Calculated properties

According to a mean-field microkinetic model on optB88-vdW//rev-vdW-DF2 (worse than guessing on published processes), thermal ALD of MoSi2 on Mo/Si-terminated tetragonal MoSi2(110) from MoF6, then SiCl4, then H2 (doses: 10 Pa for 2 s then 100 Pa for 10 s then 100 Pa for 10 s, with 5 s purges) (remark: this model missed its lab check; saturation is unsure, as dense layers rebuild the surface; no growth of MoSi2; that may be false, as this functional puts deposition too far uphill) has a net areal density of Mo atoms added per cycle at 400 °C of 0.049 atoms/nm² and a net areal density of Si atoms added per cycle at 400 °C of 0.00 atoms/nm².
According to a mean-field microkinetic model on r²SCAN+rVV10//rev-vdW-DF2 (worse than guessing on published processes), thermal ALD of Mo5Si3 on Si-terminated Mo5Si3(110) from MoF5, then SiH3Cl (doses: 10 Pa for 2 s then 100 Pa for 10 s, with 5 s purges) (remark: this model missed its lab check; growth from the precursor alone may be false; some by-products' volatility is assumed; saturation is unsure, as dense layers rebuild the surface; self-limited growth, off the film's composition; growth that counts as self-limited may still rise with the dose) has a net areal density of Mo atoms added per cycle at 300 °C of 0.41 atoms/nm² and a net areal density of Si atoms added per cycle at 300 °C of 0.021 atoms/nm².
At the level of a mean-field microkinetic model on r²SCAN+rVV10//rev-vdW-DF2 (worse than guessing on published processes), thermal ALD of Mo on Mo(110) from Mo(PhMe)2, then O2, then CH3OH (doses: 10 Pa for 2 s then 100 Pa for 10 s then 100 Pa for 10 s, with 5 s purges) (remark: this model missed its lab check; depends on steps whose barriers are unknown; the model has no sink for the precursor's carbon, so any that stays limits growth; saturation is unsure, as dense layers rebuild the surface; self-limited growth, with solid MoO2 favoured) shows a net areal density of Mo atoms added per cycle at 200 °C of 0.43 atoms/nm².